Computed values

Q: What does RPBE give for H diffusing along the Σ11 (113)[1-10] STGB of fcc Ir (remark: the same calculation in r2SCAN missed its lab check)?
A: The Em of interstitial H along [1-10] is 0.15 eV and the Em of interstitial H along [33-2] is 0.54 eV.

Q: What does rev-vdW-DF2 give for lattice diffusion of H in Rh (remark: the same calculation in r2SCAN missed its lab check)?
A: The Em of interstitial H is 0.39 eV.